Simulation summary

formula & space group & system & functional & 3D percolation barrier for interstitial H migration [eV] \\
\hline
BaTi6O13 & P-1 & - & r2SCAN (on a learned potential's structures, which DFT didn't relax again where its forces were small, with any size correction from that potential's own relaxations) & 0.97 \\
Mg$_{3}$FeO$_{4}$ & Pm$\bar{3}$m & ion: H, by: interstitial, directions: 3 & r2SCAN+U (on a learned potential's structures, which DFT didn't relax again where its forces were small, with any size correction from that potential's own relaxations) & 0.43 \\
Ba$_{2}$NdFeO$_{6}$ & Fm$\bar{3}$m & ion: H, by: interstitial, directions: 3 & r2SCAN+U (on a learned potential's structures, which DFT didn't relax again where its forces were small, with any size correction from that potential's own relaxations) & 0.8 \\
alpha-B$_{2}$O$_{3}$ & P3$_{1}$21 & ion: H, by: interstitial, directions: 3 & r2SCAN (on a learned potential's structures, which DFT didn't relax again where its forces were small, with any size correction from that potential's own relaxations) & 0.55 \\
Ta$_{4}$Si$_{3}$O$_{16}$ & I$\bar{4}$3m & ion: H, by: interstitial, directions: 3 & r2SCAN (on a learned potential's structures, which DFT didn't relax again where its forces were small, with any size correction from that potential's own relaxations) & 0.45 \\
Ba3ZnO4 & R-3c & - & r2SCAN (on a learned potential's structures, which DFT didn't relax again where its forces were small, with any size correction from that potential's own relaxations) & 0.75 \\
Ba$_{4}$Sc$_{3}$TcO$_{12}$ & R$\bar{3}$m & - & r2SCAN (on a learned potential's structures, which DFT didn't relax again where its forces were small, with any size correction from that potential's own relaxations) & 1.24 \\